DFT results

Q: What does DFT (PBEsol) give for the band of the antisymmetric Hf-Cl stretch of Cl bonded to Hf (2 modes per cell) at the reacting site after the step Si-H* + HfCl4 → Si-HfCl3* + HCl on Si(111) slab with a single H atom adsorbed on every top-layer atom (1.2 nm² per periodic cell) (remark: not checked against measurements; the product may have lower forms)?
A: The IIR per cell (E ⊥ surface) is 0.0 km/mol.

Task: estimate the DFT (PBEsol) result for the band of the skeletal bend at N bonded to two C and Hf (mixed with the skeletal bend at Hf bonded to five C, two N and O; one mode per cell) at the reacting site before the step O-H* + O-Hf(C5H5)(NMe2)2* → (O)2Hf(C5H5)(NMe2)* + HNMe2 (earlier: HfCp(NMe2)3 binds at O-H and loses NMe2 as HNMe2) on a-SiO2 terminated by OH at an areal density of 4.1 nm⁻² (1.5 nm² per periodic cell) (remark: not checked against measurements; one small patch, and a learned potential made the glass; less sure, as it couples to atoms that were held).
Answer: IIR per cell (E ⊥ surface) 4.1 km/mol